DFT results

[r²SCAN+D3(BJ)] quartz (silica) (space group P3_221, #154), (0001) slab, t_film = 12.7 Å (remark: doubtful: it includes the strain energy of another functional's geometry): E_surf = 2.69 J m⁻²; vs lab value: SiO2 (quartz, P3121): mean surface energy = 0.78 J/m² (powder)
[GGA-PBE] AgCu2Sn (space group P21/m), (010) surface, 9.0 Å film: mean density of states in a window of roughly ±0.2 eV centred on EF = 0.287 states/eV per atom
[GGA-PBEsol] (11-20) NiAs-type titanium arsenide surface (space group P6_3/mmc, #194), t_film = 7.2 Å: mean density of states in a window of roughly ±0.4 eV centred on EF = 0.758 states/eV per atom
[HSE] (100) Cs2CuNbSe4 surface (space group Fddd, #70), t_film = 5.7 Å: electron affinity = 3.14 eV
[rSCAN] InGaSSe (space group R3m, #160), isolated sheet, 2-layer slab: effective mass of electrons = 0.18 m_0
[r²SCAN] (010) Ge2Sc2SeTe4 surface (space group Cm, #8), t_film = 8.6 Å: electron affinity = 3.89 eV
[r²SCAN+D3(BJ)] Na2Li2TeSe (space group R3m), (11-20) surface, 4.7 Å film (remark: doubtful: it includes the strain energy of another functional's geometry): E_surf = 0.36 J m⁻²
[r²SCAN] Al3PAs2 (space group I-4m2, #119), neutral P-site vacancy (VP), supercell size: 30 atoms: mean radial displacement of the defect's first coordination shell (positive outward) = -0.156 angstrom, maximum host-atom displacement = 0.179 angstrom
[GGA-PBEsol] (110) zinc-blende gallium bismuthide surface (space group F-43m, #216), t_film = 6.7 Å: E_surf = 0.43 J m⁻²
[GGA-PBEsol] lanthanum cobaltite (space group R-3c, #167), Fe incorporated on the Co sublattice (FeCo), substituted fraction x = 1/8: lattice parameter a = 5.406 angstrom, lattice constant c = 12.94 angstrom, average distance from the impurity site to the 6 nearest atoms = 1.925 angstrom, relative variation of the volume per atom = 1.104 %
[LDA] (010) NiCu5 surface (space group C2/m, #12), t_film = 15.1 Å (remark: doubtful: it includes the strain energy of another functional's geometry): E_surf = 2.15 J m⁻²
[vdW-DF-cx] (100) t-hafnium oxide surface, t_film = 7.1 Å (remark: doubtful: it includes the strain energy of another functional's geometry): E_surf = 1.48 J m⁻²
[LDA] InAlN2 (space group Pmn21), (010) surface, 11.8 Å film (remark: doubtful: it includes the strain energy of another functional's geometry): E_surf = 3.74 J m⁻²
[RPBE] (001) MnP-type platinum silicide surface, t_film = 14.9 Å (remark: doubtful: it includes the strain energy of another functional's geometry): E_surf = 1.27 J m⁻²
[r²SCAN] PtPd3SiGe3 (space group Pm, #6), neutral native Ge interstitial (Ge_i), supercell size: 32 atoms: mean density of states in a window of roughly ±0.4 eV centred on EF = 0.288 states/eV per atom
[PBE+D2] MgMnGe (space group P4/nmm), (001) surface, 19.3 Å film: mean density of states in a window of roughly ±0.2 eV centred on EF = 0.567 states/eV per atom, largest single-site spin moment (m_max) = 2.067 μB
[PET-OMat-S (machine-learned potential)] AuNiSn (space group I4/mmm, #139): volume = 17.9 Å^3/atom
[GGA-PBE] Mn3NiTe4 (space group P2/m, #10): formation enthalpy = -0.10 eV per atom
[TPSS] TaNbN (space group P31m), neutral N vacancy (site 2 of 2), 27-atom cell, from the pure elements (remark: doubtful: it includes the strain energy of another functional's geometry): defect formation energy = 3.65 eV
[GGA-PBEsol] W2S3Se (space group Cm, #8), isolated sheet, 3-layer slab (remark: doubtful): ionisation energy = 5.41 eV
[MACE-MPA-0 (machine-learned potential)] HfPtSi2 (space group Pmn2_1, #31), neutral Hf-on-Pt antisite (HfPt), 32-atom supercell, referenced to the pure elements: defect formation energy = 0.40 eV
[PET-OMAD-S (machine-learned potential)] (10-10) hcp ruthenium surface, t_film = 11.7 Å: E_surf = 3.19 J m⁻²
[PET-OMat-S (machine-learned potential)] HfZrCN (space group R3m, #160), neutral Hf-site vacancy (VHf), 28-atom supercell, referenced to the pure elements: defect formation energy = 5.27 eV
[rev-vdW-DF2] (010) PtSeTe surface (space group Cm, #8), t_film = 3.9 Å (remark: doubtful: it includes the strain energy of another functional's geometry): E_surf = 0.74 J m⁻²